Calculated properties

aqueous-phase Ga–O bond scission by HF + H3O⁺ in the Ga2O3 model cluster Ga(OH)F(H2O)-OGa(OH)2(H2O), reactants plus 3 explicit H2O, preformed etchant complex conc. 1 M, incoming group attaches to the metal first
functional: ωB97M-V/SMD//B3LYP-D4
remark: this method missed its lab check; includes the metal's uptake of water; the metal may hold too few waters; forms with a further bridge, which can be much lower, were left out
electronic energy of the product complex relative to the separated reactants: -149.8 kJ/mol

aqueous Ge-Si scission with NH2O⁻ as the etching species (GeH(OH)2-SiH3 cluster for SiGe), plus 3 explicit H2O, etchant conc. 1 M, proceeding associatively
functional: ωB97M-V/SMD//B3LYP-D4
remark: this method missed its lab check
electronic energy of the product complex relative to the separated reactants: -77.4 kJ/mol

attack of aqueous F⁻, accompanied by NH4⁺, on SiGe (modeled by the GeH(OH)2-SiH3 cluster) with rupture of the Ge–Si bond, extra explicit H2O: 3, etchant: 1 mol/L, preassociated, mechanism: associative
functional: ωB97M-V/SMD//B3LYP-D4
remark: this method missed its lab check
electronic energy of the product complex relative to the separated reactants: -30.9 kJ/mol

Sc–O bond cleavage by HCl in the scandium silicate cluster model Sc(OH)2(H2O)-OSi(OH)3 in aqueous solution, reactants plus 3 explicit H2O, preformed etchant complex conc. 1 M, incoming group attaches to the metal first
functional: ωB97M-V/SMD//B3LYP-D4
remark: this method missed its lab check; includes the metal's uptake of water; the metal may hold too few waters; forms with a further bridge, which can be much lower, were left out
electronic energy of the product complex relative to the separated reactants: -149.4 kJ/mol

the aqueous cleavage of the Si-Ge bond of Si(GeH3)(OH)F-GeH3 (a cluster model of SiGe) by HF, 3 further explicit waters, etchant at 1 mol/L, associative path
functional: ωB97M-V/SMD//B3LYP-D4
remark: this method missed its lab check
electronic energy of the product complex relative to the separated reactants: -139.5 kJ/mol

the aqueous cleavage of the Ta-O bond of TaO(OH)2-OTaO(OH)2 (a cluster model of Ta2O5) by F⁻, 4 further explicit waters, etchant at 1 mol/L, a path on which the metal first binds the new group
functional: ωB97M-V/SMD//B3LYP-D4
remark: this method missed its lab check; includes the metal's uptake of water; the metal may hold too few waters; forms with a further bridge, which can be much lower, were left out
electronic energy of the product complex relative to the separated reactants: -170.8 kJ/mol

the aqueous oxidation of the Ge-Si bond of GeH(SiH3)(OH)-SiH3 (a cluster model of SiGe) by H2O2 with HCl, 3 further explicit waters, etchant at 1 mol/L, its parts already together, multistep oxidation
functional: ωB97M-V/SMD//B3LYP-D4
remark: this method missed its lab check
electronic energy of the product complex relative to the separated reactants: -511.7 kJ/mol

aqueous-phase reaction of OH⁻ with Ge(GeH3)(OH)2-GeH3 (Ge cluster model) that breaks the Ge-Ge bond, 1 extra explicit H2O, 1 M etchant, associative mechanism
functional: ωB97M-V/SMD//B3LYP-D4
remark: this method missed its lab check; with so few waters the separated reactants lie too high, so the etchant seems too reactive
electronic energy of the product complex relative to the separated reactants: -57.5 kJ/mol

the aqueous oxidation of the Si-Si bond of SiF3-SiH2F (a cluster model of silicon) by HO2⁻, 3 further explicit waters, etchant at 1 mol/L, multistep oxidation
functional: ωB97M-V/SMD//B3LYP-D4
remark: this method missed its lab check
electronic energy of the product complex relative to the separated reactants: -727.5 kJ/mol

the aqueous cleavage of the Ga-P bond of Ga(OH)2(H2O)-PH2 (a cluster model of GaP) by H3PO4, 2 further explicit waters, etchant at 1 mol/L, a path on which the metal first binds the new group
functional: ωB97M-V/SMD//B3LYP-D4
remark: this method missed its lab check; includes the metal's uptake of water; the metal may hold too few waters
electronic energy of the product complex relative to the separated reactants: -89.2 kJ/mol

HF-induced splitting of Si(OH)3-OSi(OH)2F (SiO2 model cluster) at its Si–O bond under aqueous conditions, plus 3 explicit H2O, etchant conc. 1 M, proceeding associatively
functional: ωB97M-V/SMD//B3LYP-D4
remark: this method missed its lab check
electronic energy of the product complex relative to the separated reactants: -70.7 kJ/mol

OH⁻/N(CH3)4⁺ attack on the Si–N bond of Si(OSiH3)(NH2)2–NHSiH3 (SiON cluster model) in water, extra explicit H2O: 3, etchant: 1 mol/L, preassociated, mechanism: associative
functional: ωB97M-V/SMD//B3LYP-D4
remark: this method missed its lab check
electronic energy of the product complex relative to the separated reactants: -101.9 kJ/mol

two-HF pathway for Si–O cleavage in the Si(OSiH3)2(OH)-OH model of SiO2 in aqueous solution, extra explicit H2O: 3, etchant: 1 mol/L, preassociated, mechanism: associative
functional: ωB97M-V/SMD//B3LYP-D4
remark: this method missed its lab check
electronic energy of the product complex relative to the separated reactants: -57.8 kJ/mol

aqueous cleavage of the Si-P bond of Si(OH)3-PH2 (a cluster model of phosphorus-doped silicon) by F⁻, plus 3 explicit H2O, etchant conc. 1 M, proceeding associatively
functional: ωB97M-V/SMD//B3LYP-D4
remark: this method missed its lab check
electronic energy of the product complex relative to the separated reactants: -112.4 kJ/mol

H2F3⁻-mediated cleavage of the Si-O bond of Si(OH)2F-OH in water, plus 3 explicit H2O, etchant conc. 1 M, proceeding associatively
functional: ωB97M-V/SMD//B3LYP-D4
remark: this method missed its lab check
electronic energy of the product complex relative to the separated reactants: -93.9 kJ/mol

OH⁻-induced Si–Si cleavage of SiH(SiH3)2-SiH3 in water (cluster model for Si), plus 4 explicit H2O, etchant conc. 1 M, proceeding associatively
functional: ωB97M-V/SMD//B3LYP-D4
remark: this method missed its lab check
electronic energy of the product complex relative to the separated reactants: -111.0 kJ/mol